Simulation summary

formula	space group	functional	result
Y12Co6Te	Im-3	DFT (r2SCAN)	largest atomic moment 0.95 μB; magnetisation 0.05 T; size of the spin polarisation at Fermi level 56 %; lead of parallel spins over the best other order 6 meV per magnetic atom
clinopyroxene SrMnGe₂O₆	-	r2SCAN+U	bulk modulus 102 GPa